{"formula": "Hf5ZrSi3", "sg": "Amm2, #38", "xc": "r²SCAN", "DOS within ~0.4 eV of E_F [states/eV per atom]": 0.505, "G_Hill [GPa]": 90.15, "Hill-averaged Young's modulus [GPa]": 223.6, "enthalpy of mixing ΔH_mix from the P-62m end members Hf2Si and Zr2Si [meV per atom]": -13.16, "Poisson's ratio ν_H in the Hill approximation": 0.240, "aggregate compressional wave velocity V_P [km s⁻¹]": 5.042}